DFT results

With r2SCAN+SOC, we obtain for a (100)-oriented K₂LaReN₄ surface (I-4, no. 82) (thickness t = 15.2 Å) an ionization potential of 3.7 eV. With r2SCAN, we obtain for HfZr₅In₆ (Immm, no. 71) a lattice constant a of 4.435 Å, a lattice constant b of 8.877 Å, a lattice constant c of 13.31 Å, a density of 8.386 g/cm³, a mean distance to the nearest neighbour of 3.130 Å and a shortest distance between two atoms of 3.123 Å. Calculations on the (010) surface of Rb2In2As2O (C2/m) (8.6 Å film) with r2SCAN yield an electron affinity of 3.0 eV. Calculations on neutral antisite tantalum on the platinum sublattice in TaSn₂Pt₂Se₁₀ (P-3m1, no. 164) (cell size N_atoms = 45) with r2SCAN+D3(BJ) yield a density of states within about 0.4 eV of the Fermi level of 0.249 states/eV per atom.